CoSi2 (Fm-3m), off-center Hf on Co's site | r²SCAN (remark: not checked against measurements) | formation energy relative to the most stable Hf site in the extreme Co-rich limit, where a native defect has zero formation energy 2.01 eV | formation energy relative to the most stable Hf site in the extreme Si-rich limit, where a native defect has zero formation energy 1.07 eV | formation energy relative to the most stable Hf site, at the midpoint of the chemical potential range 1.54 eV